DFT-r2SCAN run on ZrMnFe [Amm2], (100) surface finished: surface formation energy = 2.22 J m-2
r²SCAN+rVV10 run on RhTe7Se32 [P1], (010) surface (remark: perhaps lowered by a distortion) finished: surface formation energy = 0.22 J m-2